Computed values

Task: estimate the optB88-vdW//rev-vdW-DF2 result for *NH3 → *NH2 + *H on Ru(0001) predosed with oxygen to 7.9 atoms nm⁻² (surface cell area 1.02 nm²) (remark: the same calculation in rev-vdW-DF2 missed its lab check on clean surfaces' barriers).
Answer: activation barrier from the adsorbed reactant 1.84 eV, reverse activation barrier from the separately adsorbed products 0.97 eV, energy of the transition state relative to the gas-phase reactant 0.40 eV and energy of the transition state less that on the clean surface, both relative to the gas 0.30 eV

Q: What does RPBE//rev-vdW-DF2 give for SiH2(CH3)2* → SiH2CH3* + CH3* on Cu(111) (remark: only an estimate, as no saddle converged; the reactant is unbound in this method, so this means little)?
A: The activation barrier from the adsorbed reactant is 1.14 eV.